revTPSS predicts that TaPt2 (space group Fd-3m) has a density of states within about 0.2 eV of the Fermi level of 0.961 states/eV per atom.
MS2 gives YV₂Ru₃ (space group P4/mmm, tetragonal) (under an applied pressure of 12 GPa) (remark: doubtful: the average over energy may be far from the value at the Fermi level itself, and can even change the other way) a density of states within about 0.2 eV of the Fermi level of 0.813 states/eV per atom.
DFT-PBEsol predicts that uranium trisilicide (space group Pm3̄m, cubic) (biaxially strained by +1.5% in the (001) plane) has a calculated band gap of 0.00 eV. Experiment gives unstrained USi3 (cubic, Pm-3m) a band gap of 0 eV (metallic, no gap).
SevenNet-0 (machine-learned potential) predicts that KTlBr₂ (space group R3̄m, rhombohedral) (in the unit cell of KTlI₂) has a shear modulus (Hill average) of 1.92 GPa, a Young's modulus (Hill average) of 5.02 GPa, an elastic constant C11 of 7.38 GPa, an elastic constant C12 of 3.33 GPa, an elastic constant C13 of 2.90 GPa and an elastic constant C33 of 6.55 GPa.
PBEsol+SOC gives cubic ZrCuF₆ (space group Fm3̄m, cubic) a calculated band gap of 0.00 eV.
SevenNet-l3i5 (machine-learned potential) predicts that La₄AuAg₂Ga (space group R3̄m, rhombohedral) has a formation energy of -0.48 eV per atom.
DFT-r2SCAN predicts that InAl₅As₄P₂ (space group P3m1, trigonal) has an elastic Debye temperature of 397.0 K.
r2SCAN-L predicts that RhPt₃ (space group Pm3̄m, cubic) (biaxially strained by +2.4% in the (001) plane) has a density of states within about 0.2 eV of the Fermi level of 1.909 states/eV per atom, a mean Fermi velocity of 3.132 10⁵ m/s, an energy relative to the unstrained cell of 12.54 meV/atom and a mean in-plane stress, positive in tension of 5.218 GPa.
DFT (LDA) predicts that Ti5RuFe4 (space group P4/mmm) (+1.6% uniaxial strain along [110]) has a density of states within about 0.2 eV of the Fermi level of 0.373 states/eV per atom.
DFT (LDA) predicts that Si₂CGe (space group C2/m, monoclinic) has a mean Fermi velocity of 7.174 10⁵ m/s.
PET-OMAD-S (machine-learned potential) predicts that HgPbZn2Te4 (space group C2/m) has a bulk modulus of 53 GPa.
TM gives NaLiNb2S4 (space group P-3m1) a hole mass (harmonic mean over directions) of 0.625 m_e.
DFT-r2SCAN gives Ta₄Nb₅ (space group I4/mmm, tetragonal) a density of states within about 0.2 eV of the Fermi level of 1.336 states/eV per atom.
DFT-HSE06 gives CaAlBr6 (space group Fm-3m) (remark: doubtful: it includes the strain energy of another functional's geometry) a formation energy of -1.21 eV per atom.
DFT-PBEsol predicts that Cs2Rb2KCuSb2 (space group R-3m) (-2% biaxial strain in the (10-10) plane) has a hole mass (harmonic mean over directions) of 1.222 m_e, an energy relative to the unstrained cell of 2.905 meV/atom and a mean in-plane stress, positive in tension of -0.561 GPa.
DFT-HSE06 gives CsAgO₂ (space group Pmmm, orthorhombic) a calculated band gap of 2.19 eV.